[GGA-PBE] ordered Sc₀.₈₇₅In₀.₁₂₅N (P2/m) (remark: doubtful): electron effective mass = 0.27 mₑ
[LDA] HfGe2SiO8 (Cmm2): electron effective mass = 0.37 mₑ
[r²SCAN] ordered Mg₀.₄Cd₀.₆Te (R3m), -2% uniaxial strain along [0001]: electron effective mass = 0.13 mₑ
[r²SCAN] Mg3CdZn2S6 (P3m1): electron effective mass = 0.23 mₑ
[GGA-PBEsol] sarcopside-type Ni₃P₂O₈, +3% uniaxial strain along [010] (remark: doubtful): electron effective mass = 3.11 mₑ
[GGA-PBEsol] Cd5S3Se2 (R3m), +0.75% uniaxial strain along [0001]: electron effective mass = 0.08 mₑ
[r²SCAN] h-BN (P6₃/mmc), +2% uniaxial strain along [11-20], other dimensions held: electron effective mass = 0.55 mₑ
[GGA-PBE] Tl2TeCl6 (Fm-3m), +1% uniaxial strain along [001]: electron effective mass = 0.45 mₑ
[LDA] ordered SnS₁.₅Se₀.₅ (Imm2), -1.2% uniaxial strain along [100]: electron effective mass = 0.38 mₑ
[GGA-PBE] MgZnO2 (P-4m2): electron effective mass = 0.27 mₑ
[r2SCAN+D3(BJ)] InI (indium iodide) (Cmcm), +1.6% uniaxial strain along [010], other dimensions held: electron effective mass = 0.26 mₑ
[PBE+D3(BJ)] MgPb₂S₂Se (Imm2): electron effective mass = 0.22 mₑ
[GGA-PBEsol] KMgAs (potassium magnesium arsenide) (P4/nmm), on the lattice of KMgSb: electron effective mass = 0.11 mₑ
[GGA-PBE] La3Ti2N3O4 (I-4m2), -1.5% uniaxial strain along [001]: electron effective mass = 0.42 mₑ
[PBE+D3(BJ)] SnCdO2 (P4mm): electron effective mass = 0.36 mₑ
[rSCAN] HfZr₂O₆ (hafnium zirconium oxide) (P3̄m1): electron effective mass = 0.93 mₑ
[GGA-PBE] MgB2ZrO6 (R-3) (remark: doubtful): electron effective mass = 2.69 mₑ
[r²SCAN] Al₂NP (Cm): electron effective mass = 0.31 mₑ
[revTPSS] PbGeSTe (R3m): electron effective mass = 0.15 mₑ
[GGA-PBEsol] ordered Sc₀.₄In₀.₄Ga₀.₂N (Imm2): electron effective mass = 0.15 mₑ
[GGA-PBEsol] TiO2 (P42/nmc), at 16 GPa: electron effective mass = 0.63 mₑ; vs experiment: TiO2 (anatase, I41/amd) at ambient pressure: electron mass = 1 m_e (single crystal)
[GLLB-SC] NaNbO₃ (sodium niobium oxide) (Amm2), -3% uniaxial strain along [010]: electron effective mass = 0.61 mₑ
[GGA-PBEsol] Ge₂Bi₂SeTe₄ (Cm), +3% biaxial strain in the (001) plane, other dimensions held (remark: doubtful: the gap is so narrow that the bands may be inverted): electron effective mass = 0.10 mₑ
[rVV10] GeBi₃SbTe₇ (P3m1), -2.25% biaxial strain in the (0001) plane (remark: doubtful): electron effective mass = 0.11 mₑ
[GGA-PBE] TlAlH₄ (thallium aluminum hydride) (I4̄m2): electron effective mass = 0.44 mₑ
[r²SCAN] Ba₂TiSnO₆ (barium titanium tin oxide) (Pmm2): electron effective mass = 0.39 mₑ
[SCAN] β-NaS (P63/mmc), -1.5% biaxial strain in the (11-20) plane: electron effective mass = 0.60 mₑ
[GGA-PBEsol] TiSiC₂ (P6₃mc): electron effective mass = 0.68 mₑ
[GGA-PBE] HgSeWO₆ (P4̄2₁m): electron effective mass = 1.11 mₑ
[PBE+rVV10L] Li₂PbO₂ (lithium lead oxide) (C2/c): electron effective mass = 0.60 mₑ
[LDA] ordered PbZr₀.₅Hf₀.₅O₃ (P4/mmm) (remark: doubtful): electron effective mass = 0.26 mₑ
[PBE+D2] ordered Sc₀.₅In₀.₅N (R3̄m): electron effective mass = 0.73 mₑ